Simulation summary

formula; symmetry; case; functional; remark; result; measured
trigonal La6RhCo2; P-31m, no. 162; (10-10)-oriented surface, 12.1 Å film; DFT-PBEsol; -; E_vac − EF 2.88 eV; -
hexagonal Ag3Sn; P63/mmc, no. 194; (0001)-oriented surface, 9.5 Å film; v2-sregTM; -; calculated band-gap energy 0.00 eV; bulk Ag3Sn (Pmmn): band gap = 0 eV (a metal, no gap)
rhombohedral KTaO3; R-3, no. 148; (11-20)-oriented surface, 5.4 Å film; r2SCAN+rVV10; -; electron affinity (EA) 1.53 eV; -
trigonal HfSnS2Te2; P-3m1, no. 164; neutral tin-on-tellurium antisite defect (Sn_Te), 24-atom cell; optB88-vdW; -; density of states within about 0.4 eV of the Fermi energy 0.487 states/eV per atom; -
triclinic In3GaP2Sb2; P1, no. 1; zinc-for-gallium substitution (Zn_Ga), 1 in 4; r2SCAN+D3(BJ)-ATM+SOC; doubtful: it includes the strain energy of another functional's geometry; substitution energy 0.30 eV; -
monoclinic LaY5As6; C2/m, no. 12; neutral interstitial helium (He_i), 36-atom cell, from the pure elements; DFT-PBEsol; -; defect formation energy 1.70 eV; -
trigonal InSiO3; P-31m, no. 162; -; DFT-HSE06; -; calculated minimum vertical band gap 4.373 eV; -
tetragonal BaYCo4P4; P4/mmm, no. 123; -; DFT-PBEsol; -; frequency of the lowest Γ-point optical mode (negative values denote imaginary frequencies) 87.19 1/cm; -
cubic Co2Al3Si; Fd-3m, no. 227; -; DFT (LDA); -; density of states within about 0.4 eV of the Fermi energy 0.344 states/eV per atom; -
rhombohedral SrAgCu2; R3m, no. 160; -; DFT-PBEsol; -; formation energy per atom -0.05 eV per atom; -
monoclinic NbWMo2Te8; Pm, no. 6; selenium-for-tellurium substitution (Se_Te) (site 7 of 8), 1 in 32; r2SCAN+D3(BJ); -; "lattice parameter a 6.402 Å; lattice parameter b 3.516 Å; lattice constant c 13.60 Å; average distance from the impurity site to the 3 nearest atoms 2.660 Å; relative variation of the volume per atom -0.505 %"; -
tetragonal Au2AgAl; P4/mmm, no. 123; (110)-oriented surface, 8.7 Å film; DFT-r2SCAN; -; E_vac − EF 4.61 eV; -
rhombohedral Ni3Cu3S8; R-3m, no. 166; neutral interstitial nickel (Ni_i), 28-atom cell, from the pure elements; DFT-PBEsol; -; defect formation energy -0.11 eV; -
orthorhombic MgMnZn6; Amm2, no. 38; (010)-oriented surface, 4.1 Å film; DFT-PBEsol; -; "average nearest-neighbor distance ⟨dNN⟩ 2.481 Å; geometric slab thickness excluding atomic radii 3.442 Å; shortest interatomic contact 2.360 Å"; -
rhombohedral Hf3C2; R-3m, no. 166; (11-20)-oriented surface, 8.2 Å film; DFT-PBEsol; -; surface energy 3.04 J/m2; -
L12 TaRh3; -; titanium-for-rhodium substitution (Ti_Rh), 1 in 24; DFT-HSE06; -; substitution energy 0.15 eV; -